Computed values

Crystal; Symmetry; System; Theory; Remark; Result
Fe2NbBa3O9; P-3m1, no. 164; -; GGA-PBEsol; doubtful: the average over energy may be far from the value at the Fermi level itself, and can even change the other way; "average DOS within approximately ±0.4 eV of the Fermi level 0.233 states/eV per atom; spin polarization near the Fermi level -46.40 %"
Zn2NiCuGe; P2/m, no. 10; -; AM05; -; average DOS within approximately ±0.4 eV of the Fermi level 0.283 states/eV per atom
WNb3HfC5; R3m, no. 160; -; r²SCAN+SOC; -; average DOS within approximately ±0.4 eV of the Fermi level 0.314 states/eV per atom
Cu7Ge; Fm-3m, no. 225; neutral Ge vacancy defect (VGe), 32-atom cell; HSE; -; average DOS within approximately ±0.4 eV of the Fermi level 0.231 states/eV per atom
Bi2NiO6; P4_2/mnm, no. 136; S on the O site (SO) (next to 1 Ni), 1 in 24; GAM; -; "average DOS within approximately ±0.4 eV of the Fermi level 0.303 states/eV per atom; spin polarization near the Fermi level -48.50 %; total spin moment per cell 7.688 Bohr magnetons; maximum spin magnetic moment on a single atom 1.522 Bohr magnetons"
Rh4SrSi3; P4/mmm, no. 123; -; DFT-LDA; -; average DOS within approximately ±0.4 eV of the Fermi level 0.370 states/eV per atom
Y2HfPt3Si4; P-4m2; -; r²SCAN; -; average DOS within approximately ±0.4 eV of the Fermi level 0.307 states/eV per atom
Bi5La3Mg; P6_3/mcm, no. 193; Cd on the Bi site (CdBi) (8-fold site), 1 in 20; vdW-DF2; -; average DOS within approximately ±0.4 eV of the Fermi level 0.589 states/eV per atom
Sc5Si2Bi; Fmmm, no. 69; Zn on the Si site (ZnSi), 1 in 8; r²SCAN+SOC; -; average DOS within approximately ±0.4 eV of the Fermi level 1.035 states/eV per atom
Ga4AgAu3Sr2; P-4m2, no. 115; neutral Au vacancy defect (VAu) (5-fold site), 30-atom cell; r²SCAN; -; average DOS within approximately ±0.4 eV of the Fermi level 0.434 states/eV per atom
Rh3Sc2Y; P4/mmm, no. 123; -; optPBE-vdW; -; average DOS within approximately ±0.4 eV of the Fermi level 0.477 states/eV per atom
InPt3La2Ge4; P-4m2, no. 115; neutral Ge-on-Pt antisite defect (GePt) (5-fold site), 30-atom cell; HSEsol; -; average DOS within approximately ±0.4 eV of the Fermi level 0.229 states/eV per atom
In3ZrHf3; P6_3/m, no. 176; neutral interstitial Zr (Zr_i), 28-atom cell; rev-vdW-DF2; -; average DOS within approximately ±0.4 eV of the Fermi level 0.734 states/eV per atom
PtIrGe4; I4_1/amd, no. 141; -; GGA-PBEsol; -; "average DOS within approximately ±0.4 eV of the Fermi level 0.281 states/eV per atom; shear modulus (VRH average) 24.41 GPa; polycrystalline Young's modulus (Hill) 69.39 GPa; c11 172.1 GPa; c12 132.4 GPa; c13 134.9 GPa"
Ti3GeN2; P6_3/mmc, no. 194; C on the N site (CN), 1 in 16; HSE; -; average DOS within approximately ±0.4 eV of the Fermi level 0.324 states/eV per atom
CuNi2IrSc4; R-3m, no. 166; Fe on the Ni site (FeNi), 25% Fe; r²SCAN; -; average DOS within approximately ±0.4 eV of the Fermi level 0.571 states/eV per atom
YRhPdIn; F-43m; Au substituting for Rh, 1 in 8; GGA-PBEsol; -; average DOS within approximately ±0.4 eV of the Fermi level 0.600 states/eV per atom
InSc2Mg; Fm-3m, no. 225; neutral Mg-on-Sc antisite defect (MgSc), 32-atom cell; r²SCAN+D3(BJ)-ATM; -; average DOS within approximately ±0.4 eV of the Fermi level 0.709 states/eV per atom
cubic chromium nitride; -; F on the N site (FN), 1 in 16; r²SCAN; not the ground state; "average DOS within approximately ±0.4 eV of the Fermi level 0.266 states/eV per atom; spin polarization near the Fermi level 43.91 %; total spin moment per cell 47.35 Bohr magnetons; maximum spin magnetic moment on a single atom 2.655 Bohr magnetons"
SnCuPdSc; F-43m, no. 216; neutral Pd-on-Cu antisite defect (PdCu), 32-atom cell; r²SCAN; -; average DOS within approximately ±0.4 eV of the Fermi level 0.364 states/eV per atom
GaCaSrSi; Amm2, no. 38; -; rev-vdW-DF2; -; average DOS within approximately ±0.4 eV of the Fermi level 0.425 states/eV per atom
Sc3Sb2Te; P63/mmc; -; AM05; -; average DOS within approximately ±0.4 eV of the Fermi level 0.413 states/eV per atom
Cr3Si-type AlMo3; -; Zn on the Mo site (ZnMo), 1 in 24; GGA-PBEsol; -; average DOS within approximately ±0.4 eV of the Fermi level 0.516 states/eV per atom
NiMn5; P-62m, no. 189; -; r²SCAN+rVV10; -; average DOS within approximately ±0.4 eV of the Fermi level 1.193 states/eV per atom